Calculated properties

PBE0-D3(BJ)//ωB97X-D3(BJ) run on abstraction TiBr₄(g) + SiCl₃(g) → TiBr₃(g) + SiBrCl₃(g) (remark: the same calculation in ωB97M-V missed its lab check on transition metals' reaction enthalpies) finished: reaction enthalpy at 298 K = -75.6 kJ/mol
rev-vdW-DF2//PBE0-D3(BJ) run on gas-phase reaction CH3CHCCCH2 → CH2CCCCH2 + H2 (remark: not checked against measurements) finished: reaction enthalpy at 298 K = 133.7 kJ/mol
ωB97M-V//ωB97X-D3(BJ) run on gas-phase addition Ta((CH3)3CN)(N(CH3)2)3 + BH3 → TaH(BH2NC(CH3)3)(N(CH3)2)3 (remark: not checked against measurements) finished: reaction enthalpy at 298 K = -134.7 kJ/mol, Gibbs energy of reaction at 100 °C and 1 bar = -69.8 kJ/mol, Gibbs energy of reaction at 200 °C and 1 bar = -52.9 kJ/mol, Gibbs energy of reaction at 300 °C and 1 bar = -36.2 kJ/mol, Gibbs energy of reaction at 400 °C and 1 bar = -19.7 kJ/mol
CCSD(T)//PBE0-D3(BJ) run on gas-phase reaction Al(dmap)(CH3)2 → Al(CH3)2 + dmap, dmap: 1-dimethylamino-2-propoxide (remark: not checked against measurements) finished: reaction enthalpy at 298 K = 593.2 kJ/mol
PW6B95-D3(BJ)//ωB97X-D3(BJ) run on the gas-phase reaction HfI4 + Si(OCH3)(OSiH3)3 → Hf(CH3O)I3 + SiI(OSiH3)3, second reactant: a molecular model of a methoxy group; surface modeled: silica (remark: not checked against measurements) finished: reaction enthalpy at 298 K = 16.5 kJ/mol
CCSD(T)//PBE0-D3(BJ) run on gas-phase reaction Co(MeCp)2 + H2O → Co(MeCp)(OH) + MeCpH (remark: not checked against measurements; a ground state's spin is unsure; a large T1 diagnostic) finished: reaction enthalpy at 298 K = 162.7 kJ/mol
PBE0-D3(BJ) run on gas-phase reaction Si(CH3)3(OC(CF3)(CHC(CF3)(O))) → Si(CH3)3(OH) + CF3CCC(CF3)O (remark: not checked against measurements) finished: reaction enthalpy at 298 K = 202.4 kJ/mol, reaction entropy at 298 K and 1 bar = 216 J/(mol K)
ωB97M(2)//PBE0-D3(BJ) run on gas-phase reaction SiH3Me + NH3 → SiH3(NH2) + CH4 finished: reaction enthalpy at 298 K = -47.4 kJ/mol
PBE0-D3(BJ)//ωB97X-D3(BJ) run on insertion reaction AlCl₃ + SiF₂ → Al(SiClF₂)Cl₂ in the gas phase finished: reaction enthalpy at 298 K = -97.0 kJ/mol
RPBE//PBE0-D3(BJ) run on gas-phase reaction SiBr2(CH3)2 → SiBr2CH3 + CH3 (remark: not checked against measurements) finished: reaction enthalpy at 298 K = 328.1 kJ/mol
PBE0-D3(BJ)//ωB97X-D3(BJ) run on gas-phase oxidative addition IrCp(CO) + NH3 → IrH(NH2)Cp(CO) (remark: the same calculation in ωB97M-V missed its lab check on transition metals' reaction enthalpies; strong spin-orbit coupling is left out) finished: reaction enthalpy at 298 K = -130.2 kJ/mol
r2SCAN-D4//ωB97X-D3(BJ) run on gas-phase reaction MoCl5 + SiF(OH)(OSiH3)2 → Mo(OSiF(OSiH3)2)Cl4 + HCl, second reactant: a molecular model of a silanol beside a fluoride; surface modeled: silica (remark: not checked against measurements) finished: reaction enthalpy at 298 K = -30.4 kJ/mol
ωB97M(2)//PBE0-D3(BJ) run on gas-phase reaction Al(NMe2)3 → AlH(NMe2)2 + MeN=CH2 (remark: not checked against measurements) finished: reaction enthalpy at 298 K = 166.0 kJ/mol
PW6B95-D3(BJ)//ωB97X-D3(BJ) run on gas-phase reaction Mo(MeCp)(CO)2(NO) + Si(OH)(NH2)3 → Mo(OSi(NH2)3)(CO)2(NO) + MeCpH, second reactant: a molecular model of a silanol on nitride; surface modeled: silicon nitride; MeCpH: 1-methylcyclopentadiene (remark: not checked against measurements; the new group bends back onto the metal, which a surface may not allow) finished: reaction enthalpy at 298 K = 81.2 kJ/mol
ωB97M-V//ωB97X-D3(BJ) run on gas-phase reaction Si(CH3)3(OCH3) + Si(OH)(OSiH3)3 → Si(OH)(CH3)3 + Si(OCH3)(OSiH3)3, second reactant: a molecular model of a lone silanol; surface modeled: silica (remark: not checked against measurements) finished: reaction enthalpy at 298 K = -1.1 kJ/mol, Gibbs energy of reaction at 100 °C and 1 bar = -0.9 kJ/mol, Gibbs energy of reaction at 200 °C and 1 bar = -0.7 kJ/mol, Gibbs energy of reaction at 300 °C and 1 bar = -0.6 kJ/mol, Gibbs energy of reaction at 400 °C and 1 bar = -0.4 kJ/mol
optB88-vdW//PBE0-D3(BJ) run on gas-phase reaction CF3C(O)CCOH → OHCCCO + CF3 (remark: not checked against measurements) finished: reaction enthalpy at 298 K = 255.4 kJ/mol
ωB97M(2)//PBE0-D3(BJ) run on gas-phase reaction Al(hfac)Cl2 → Al(CF3C(O)CHCO)Cl2 + CF3, hfac: hexafluoroacetylacetonate (remark: not checked against measurements) finished: reaction enthalpy at 298 K = 398.8 kJ/mol
CCSD(T)//PBE0-D3(BJ) run on gas-phase reaction Al(CH3CH(CH2)CH3)2I → AlH(CH3CH(CH2)CH3)I + CH3C(CH2)CH3 (remark: the same calculation in ωB97M-V missed its lab check) finished: reaction enthalpy at 298 K = 109.9 kJ/mol
PBE0-D3(BJ) run on gas-phase reaction SiHMe3 + NH3 → SiMe3(NH2) + H2 finished: reaction enthalpy at 298 K = -39.8 kJ/mol, reaction entropy at 298 K and 1 bar = -18 J/(mol K)
CCSD(T)//PBE0-D3(BJ) run on the gas-phase reaction InH2(iBu) → InH3 + Me2C=CH2 (remark: not checked against measurements) finished: reaction enthalpy at 298 K = 86.5 kJ/mol
PBE0-D3(BJ)//ωB97X-D3(BJ) run on addition channel of the gas-phase RuO₄ + H₂ reaction leading to RuO₂(OH)₂ (remark: not checked against measurements) finished: reaction enthalpy at 298 K = -239.4 kJ/mol
PBE0-D3(BJ) run on gas-phase reaction AsCl3 + HF → AsFCl2 + HCl finished: reaction enthalpy at 298 K = 8.2 kJ/mol, reaction entropy at 298 K and 1 bar = 10 J/(mol K)
CCSD(T)//ωB97X-D3(BJ) run on vapor-phase ligand metathesis of NbCl₅ with Al(C₂H₅)₃ giving Nb(C₂H₅)Cl₄ and Al(C₂H₅)₂Cl (remark: not checked against measurements) finished: reaction enthalpy at 298 K = -75.9 kJ/mol
r2SCAN-D4//PBE0-D3(BJ) run on gas-phase reaction MeCpH → cyclo[C(CH2)CHCHCHCH] + H2, MeCpH: 1-methylcyclopentadiene (remark: not checked against measurements) finished: reaction enthalpy at 298 K = 120.7 kJ/mol